First-principles data

Y2Au2ZnHg2 (No. 2) (P-1 atomic arrangement with 75% mixed pairs) was studied in BEEF-vdW (remark: doubtful: it includes the strain energy of another functional's geometry), where its E − E(Cm ordering) equals -0.170 meV atom⁻¹.
InAl4AsPSb3 (No. 1) (P1 atomic arrangement with 80% mixed pairs) was studied in DFT (r2SCAN), where its E − E(Cm ordering) equals -0.616 meV atom⁻¹.
Within PBEsol+D3(BJ), ordered GaTe0.25S0.75 (No. 6) (P1 atomic arrangement with 39% mixed pairs) (remark: doubtful: it includes the strain energy of another functional's geometry) is found to have an E − E(Cm ordering) of -0.668 meV atom⁻¹.
Within B1WC, W2AlInS8 (No. 12) (C2/m atomic arrangement with 100% mixed pairs) (remark: doubtful: it includes the strain energy of another functional's geometry) is found to have an E − E(Cm ordering) of -0.175 meV atom⁻¹.
Within r2SCAN+rVV10, ZrTi2Pt2NiGe3 (No. 44) (remark: doubtful: it includes the strain energy of another functional's geometry) is found to have an E − E(Cm ordering) of -6.324 meV atom⁻¹.
LiCdInTe2Se (No. 1) (P1 atomic arrangement with 50% mixed pairs) was studied in PET-OMAD-S (machine-learned potential), where its E − E(Cm ordering) equals 25.23 meV atom⁻¹.
Within DFT (r2SCAN), Li2HgGeS3Se (No. 1) (P1 atomic arrangement with 50% mixed pairs) is found to have an E − E(Cm ordering) of 8.546 meV atom⁻¹.
Within MACE-MPA-0 (machine-learned potential), Ta3WB4 (No. 6) is found to have an E − E(Cm ordering) of -0.366 meV atom⁻¹.
ordered SiS0.5Se1.5 (No. 12) (C2/m atomic arrangement with 0% mixed pairs) was studied in r2SCAN+D3(BJ), where its E − E(Cm ordering) equals -0.182 meV atom⁻¹.
HfZrS2Se2 (No. 6) was studied in PET-OMAD-S (machine-learned potential) (remark: doubtful: it includes the strain energy of another functional's geometry), where its E − E(Cm ordering) equals 0.011 meV atom⁻¹.
Within DFT (r2SCAN), AuZnInSe3 (No. 9) (P1 atomic arrangement with 71% mixed pairs) (remark: doubtful: it includes the strain energy of another functional's geometry) is found to have an E − E(Cm ordering) of -1.447 meV atom⁻¹.
In2AlGa3Se6 (No. 2) (P-1 atomic arrangement with 20% mixed pairs) was studied in r2SCAN+D3(BJ) (remark: doubtful: it includes the strain energy of another functional's geometry), where its E − E(Cm ordering) equals 8.094 meV atom⁻¹.
PbTaNbO6 (No. 2) (P-1 atomic arrangement with 67% mixed pairs) was studied in DFT (r2SCAN), where its E − E(Cm ordering) equals 1.292 meV atom⁻¹.
Ge2Bi2Te5 (No. 1) (P1 atomic arrangement with 61% mixed pairs) was studied in optB88-vdW (remark: doubtful: it includes the strain energy of another functional's geometry), where its E − E(Cm ordering) equals -0.523 meV atom⁻¹.
GaAlBSb3 (No. 9) (P1 atomic arrangement with 71% mixed pairs) was studied in DFT (LDA) (remark: doubtful: it includes the strain energy of another functional's geometry), where its E − E(Cm ordering) equals -19.00 meV atom⁻¹.
Within r2SCAN+D4, K2SrZn2Se3S (P1) (P1 order with 44% unlike pairs) (remark: doubtful: it includes the strain energy of another functional's geometry) is found to have an E − E(Cm ordering) of -6.603 meV atom⁻¹.